When OsO4 (C2/c, No. 15) is calculated with r2SCAN+D3(BJ), the density is 5.585 g/cm³, the lattice constant a is 9.237 Å, the lattice constant b is 4.365 Å, the lattice constant c is 8.387 Å and the β of the conventional cell is 116.6 °. Experiment gives it a density of 4.906 g/cm³ (monoclinic, 295 K).
When Ru3Pt (Immm, No. 71) is calculated with DFT (PBEsol), the density is 14.46 g/cm³, the mean distance to the nearest neighbour is 2.557 Å, the lattice constant a is 2.670 Å, the lattice constant b is 4.531 Å, the lattice constant c is 9.458 Å and the mean distance from the Pt site to its 14 nearest neighbours is 2.855 Å.
We ran DFT (PBE) on SrZrTe3 (P6_3/mmc, No. 194) and found that its density is 5.528 g/cm³, its mean distance to the nearest neighbour is 3.090 Å, its lattice constant a is 7.714 Å, its lattice constant c is 6.547 Å and its mean distance from the Sr site to its 12 nearest neighbours is 3.865 Å.
We ran DFT (PBEsol) on rock-salt YTe (Fm-3m, No. 225) and found that its density is 6.426 g/cm³, its mean distance to the nearest neighbour is 3.036 Å, its lattice constant a is 6.071 Å and its mean distance from the Te site to its 6 nearest neighbours is 3.036 Å. Experiment gives it a = 6.095 Å (NaCl type).
We ran DFT (r2SCAN) on YAl3Sb4 (Pmm2) and found that its density is 4.459 g/cm³, its mean distance to the nearest neighbour is 2.724 Å, its lattice constant a is 4.631 Å, its lattice constant b is 6.087 Å, its lattice constant c is 8.679 Å and its mean distance from the Y site to its 5 nearest neighbours is 2.996 Å.
When MgCu2 (I4/mmm, No. 139) (uniaxial [100] strain of -1.5%) is calculated with DFT (PBE), the density is 5.802 g/cm³, the mean distance to the nearest neighbour is 2.602 Å, the shortest distance from Cu to its first shell of neighbours is 2.539 Å and the mean transverse strain is 0.869 %. In the lab, unstrained MgCu2 (Fd-3m) shows a density of 5.7924 g/cm³ (single crystal, 200 K).
We ran DFT (PBE) on NiPO4 (P3_121, No. 152) and found that its density is 3.087 g/cm³, its mean distance to the nearest neighbour is 1.601 Å, its lattice constant a is 5.021 Å, its lattice constant c is 11.36 Å and its mean distance from the Ni site to its 4 nearest neighbours is 1.864 Å.
We ran DFT (PBEsol) on VTi3Si8 (Pmm2, No. 25) and found that its density is 4.269 g/cm³, its mean distance to the nearest neighbour is 2.477 Å, its lattice constant a is 3.483 Å, its lattice constant b is 3.554 Å, its lattice constant c is 13.17 Å and its mean distance from the V site to its 10 nearest neighbours is 2.592 Å.
We ran DFT (PBE) on Cd2AsBr (R-3m, No. 166) and found that its density is 6.071 g/cm³, its mean distance to the nearest neighbour is 2.877 Å, its lattice constant a is 4.182 Å, its lattice constant c is 20.57 Å and its mean distance from the Br site to its 6 nearest neighbours is 3.168 Å.
When VTaNb2N4 (P-6m2) (P-6m2 order with 18% unlike pairs) is calculated with DFT (r2SCAN), the density is 9.528 g/cm³ and the mean distance to the nearest neighbour is 2.178 Å.
When RuFe2Co (P4/mmm, No. 123) is calculated with DFT (PBEsol), the density is 9.610 g/cm³, the mean distance to the nearest neighbour is 2.455 Å, the lattice constant a is 2.847 Å, the lattice constant c is 5.792 Å and the mean distance from the Co site to its 14 nearest neighbours is 2.616 Å.
We ran DFT (PBE) on LaFe2SbO6 (R32, No. 155) (remark: not the ground state) and found that its density is 6.705 g/cm³, its mean distance to the nearest neighbour is 2.049 Å, its lattice constant a is 5.519 Å, its lattice constant c is 13.19 Å and its mean distance from the Fe site to its 6 nearest neighbours is 1.979 Å.